Calculated properties

| Formula | Symmetry | System | Functional | Calculated energy band gap [eV] |
|---|---|---|---|---|
| tetragonal NbAu4(101) slab | I4/mmm | 11.4 Å film | DFT-HSE06 | 0.0 |
| rhombohedral Ba2CuZn(11-20) slab | R3m | 8.9 Å film | DFT-HSE06 | 0.0 |
| ZrCo2P2 | - | film with its surfaces parallel to the (100) planes, about 7 Å thick (on the ordered crystal's own axes), with Ni for the outermost Co | DFT-HSE06 | 0.0 |
| Lu2TlF7 | Cmmm | (100) surface, 10.3 Å film | DFT-HSE06 | 6.4 |
| rhombohedral CaCu3SiGe3O12 | R-3 | - | r2SCAN+rVV10 | 1.9 |
| tetragonal V4Pd5 | I4/mmm | - | DFT-HSE06 | 0.0 |
| tetragonal W2Ta5Mo | P4/mmm | - | DFT-PBEsol | 0.0 |
| NiAg2Cu5 | Cm | - | DFT-PBEsol | 0.0 |
| tetragonal TiMoCu(100) slab | P4/nmm | 6.2 Å film | DFT-HSE06 | 0.0 |
| orthorhombic V3Mo2Ru(010) slab | Cmmm | 12.8 Å film | DFT-r2SCAN | 0.0 |
| orthorhombic ZnGaNO(010) slab | Pmc2_1 | 11.2 Å film | DFT-HSE06 | 2.4 |
| orthorhombic AgHgSCl | Pmma | - | HSEsol | 2.5 |